{"compound": "Pt2Si", "space_group": "P6_3/mmc", "method": "optB86b-vdW", "density of electronic states g(E) within roughly 0.2 eV on either side of the Fermi level [states/eV per atom]": 0.378}
{"compound": "BaCuAg2In", "space_group": "I4mm", "system": "-1.5% uniaxial strain along [001]", "method": "BEEF-vdW", "density of electronic states g(E) within roughly 0.2 eV on either side of the Fermi level [states/eV per atom]": 0.451}
{"compound": "NbIr2", "space_group": "P6/mmm", "method": "PBEsol", "density of electronic states g(E) within roughly 0.2 eV on either side of the Fermi level [states/eV per atom]": 1.071, "average vF [10⁵ m/s]": 4.822, "polycrystalline shear modulus in the Voigt-Reuss-Hill approximation [GPa]": 85.84, "polycrystalline Young's modulus (Hill) [GPa]": 235.4, "single-crystal elastic constant C11 [GPa]": 481.6, "single-crystal elastic constant C12 [GPa]": 352.3}
{"compound": "AlCuCoRu", "space_group": "P4mm", "system": "+3% shear, axes [001] and [110]", "method": "LDA", "density of electronic states g(E) within roughly 0.2 eV on either side of the Fermi level [states/eV per atom]": 1.242, "average vF [10⁵ m/s]": 2.495, "electron spin polarization in an energy window around EF [%]": -35.62, "maximum site-projected spin moment [μB]": 1.006}
{"compound": "AsS", "space_group": "P6_3/mmc", "method": "PBEsol+D3", "density of electronic states g(E) within roughly 0.2 eV on either side of the Fermi level [states/eV per atom]": 0.448, "average vF [10⁵ m/s]": 9.114}
{"compound": "Ga2Cr5C3", "space_group": "R-3m", "system": "at 8 gigapascals", "method": "PBEsol", "density of electronic states g(E) within roughly 0.2 eV on either side of the Fermi level [states/eV per atom]": 0.922}
{"compound": "Mo4S3", "space_group": "R-3m", "system": "in the Bi4S3 lattice", "method": "r2SCAN+rVV10", "density of electronic states g(E) within roughly 0.2 eV on either side of the Fermi level [states/eV per atom]": 0.738}
{"compound": "Sb3GaPAs3", "space_group": "Cm", "system": "in the In3GaPAs3 lattice", "method": "PBEsol", "density of electronic states g(E) within roughly 0.2 eV on either side of the Fermi level [states/eV per atom]": 0.425}
{"compound": "CaCrRh2", "space_group": "P4/mmm", "system": "at 9 GPa", "method": "PBEsol", "density of electronic states g(E) within roughly 0.2 eV on either side of the Fermi level [states/eV per atom]": 0.762, "average vF [10⁵ m/s]": 3.344, "electron spin polarization in an energy window around EF [%]": 28.83, "maximum site-projected spin moment [μB]": 1.759, "magneto-crystalline anisotropy energy per atom (positive values indicate an easy axis) [meV per atom]": 0.066, "magnetocrystalline anisotropy energy per unit volume (positive values favor an easy axis) [MJ/m³]": 0.711}
{"compound": "InAu2Sb", "space_group": "P4/mmm", "system": "+0.5% uniaxial strain along [100]", "method": "r²SCAN", "density of electronic states g(E) within roughly 0.2 eV on either side of the Fermi level [states/eV per atom]": 0.372, "average vF [10⁵ m/s]": 11.11}
{"compound": "Cr3Si", "space_group": "Pm-3n", "system": "+3% biaxial strain parallel to (001), zero out-of-plane strain", "method": "r2SCAN-L", "density of electronic states g(E) within roughly 0.2 eV on either side of the Fermi level [states/eV per atom]": 0.749, "E_strained − E_unstrained [meV per atom]": 37.41, "⟨σ∥⟩ (tension positive) [GPa]": 16.55}
{"compound": "WNb2ZrC4", "space_group": "C2/m", "method": "vdW-DF-cx", "density of electronic states g(E) within roughly 0.2 eV on either side of the Fermi level [states/eV per atom]": 0.398}
{"compound": "IrSc2Mg", "space_group": "P4/mmm", "method": "PBEsol", "density of electronic states g(E) within roughly 0.2 eV on either side of the Fermi level [states/eV per atom]": 0.616, "average vF [10⁵ m/s]": 3.914}
{"compound": "Ni3Sb2", "space_group": "Ibam", "system": "+2% biaxial strain parallel to (001), zero out-of-plane strain", "method": "r2SCAN+SOC", "density of electronic states g(E) within roughly 0.2 eV on either side of the Fermi level [states/eV per atom]": 0.455}
{"compound": "AgCo", "space_group": "R-3m", "method": "PBEsol", "density of electronic states g(E) within roughly 0.2 eV on either side of the Fermi level [states/eV per atom]": 1.143, "average vF [10⁵ m/s]": 3.182, "electron spin polarization in an energy window around EF [%]": -74.59, "maximum site-projected spin moment [μB]": 1.756, "magnetocrystalline anisotropy energy per unit volume (positive values favor an easy axis) [MJ/m³]": -1.163, "mL (most magnetic element) [μB]": 0.094}
{"compound": "BiNb5", "space_group": "Cmmm", "method": "BEEF-vdW", "density of electronic states g(E) within roughly 0.2 eV on either side of the Fermi level [states/eV per atom]": 0.865}